DFT results

compound, symmetry, system, theory, remark, ΔE_f [eV]
Y2Sc5InN8, C2/m, "V(N)× (next to 3 Sc and 3 Y), relative to the pure elements, supercell of 32 atoms", DFT (r2SCAN), -, 4.1
Be3HgZn2Te6, P3m1, "neutral Te vacancy (next to 3 Be and 1 Zn), 36-atom cell, from the pure elements", DFT (LDA), doubtful: it includes the strain energy of another functional's geometry, 4.0
NbVB, I4/mmm, "Vac(B)×, relative to the pure elements, supercell of 30 atoms", r²SCAN+SOC, -, 3.5
ZrPd14Bi, P4/mmm, "V(Pd)× (site 5 of 5), relative to the pure elements, supercell of 32 atoms", hybrid DFT (HSE06), doubtful: it includes the strain energy of another functional's geometry, 1.4
Li2HfBr6, P-31m, "V(Br)×, relative to the pure elements, supercell of 27 atoms", rev-vdW-DF2, -, 3.9
La6AsP2Te3, P-1, "V(Te)× (site 1 of 2), relative to the pure elements, supercell of 36 atoms", AM05, doubtful: it includes the strain energy of another functional's geometry, 4.1
CoPd2Ni2, I4/mmm, "V(Pd)×, relative to the pure elements, supercell of 25 atoms", DFT-PBEsol, -, 1.8
InB5N4As2, Cm, "V(B)× (site 3 of 5), relative to the pure elements, supercell of 36 atoms", PET-OMat-S (machine-learned potential), -, -1.4
ordered Ge0.25Si0.75, Pmmn, "V(Si)× (next to 1 Ge and 3 Si), supercell of 32 atoms, under silicon-rich conditions", mBEEF, doubtful: it includes the strain energy of another functional's geometry, 4.4
LaAu10Ag2, P-1, "neutral La interstitial, 26-atom cell, from the pure elements", PET-MAD-S 1.6 (machine-learned potential), -, 0.5
TiNbCo4Al2, P-4m2, "Al(Ti)×, relative to the pure elements, supercell of 32 atoms", TM, doubtful: it includes the strain energy of another functional's geometry, -0.2
RuCo2Al3, P4/mmm, "V(Al)× (8-fold site), relative to the pure elements, supercell of 24 atoms", DFT-PBEsol, doubtful, 4.0
Ta2MoSe4Te2, P3m1, "Ta(Mo)×, relative to the pure elements, supercell of 36 atoms", hybrid DFT (HSE06), doubtful: it includes the strain energy of another functional's geometry, -0.3
Sc8Ta, I4/mmm, "neutral H interstitial, 27-atom cell, Ta-rich", PET-OMat-S (machine-learned potential), -, -0.7
Zn4SSeTe2, R3m, "V(Te)× (site 2 of 2), relative to the pure elements, supercell of 32 atoms", DFT-PBEsol, -, 2.9
OsGa2, Fddd, "neutral Ga vacancy, 36-atom cell, Ga-rich", hybrid DFT (HSE06), doubtful: it includes the strain energy of another functional's geometry, 3.5